Y<sub>5</sub>Se<sub>2</sub>S<sub>5</sub> in C2/m
functional: GGA-PBEsol
bulk elastic modulus: 80 GPa

ScIrO<sub>4</sub> in P2<sub>1</sub>/c
functional: r²SCAN
magnetic moment: 0.00 Bohr magnetons per atom